DFT results

formula, symmetry, system, theory, work function [eV]
hexagonal Mn3SbTe3(10-10), No. 176, Mn termination above Te, r²SCAN+rVV10, 5.2
orthorhombic W-Co compound WCo3(010), No. 59, 2 Co termination above WCo, r2SCAN meta-GGA, 4.5
tetragonal Pr-Pd-In compound Pr2Pd2In(100), No. 127, Pd termination above Pr, r2SCAN meta-GGA, 3.5
Ca2CoRhSn4, Amm2, "(100) surface, ending in half a plane of Sn over CaRh", r2SCAN meta-GGA, 3.9
hexagonal La-Al compound La16Al13(10-11), No. 189, LaAl termination above La, r2SCAN meta-GGA, 3.2
monoclinic Ca-Au compound Ca5Au2(110), No. 15, Ca termination above Au, r2SCAN meta-GGA, 2.8
YCr4C4, I4/m, "(001) surface, ending in YCr4C4 over YCr4C4", r2SCAN meta-GGA, 3.8
EuAg5, P6/mmm, "(10-11) surface, ending in half a plane of Ag over EuAg2", r2SCAN meta-GGA, 3.5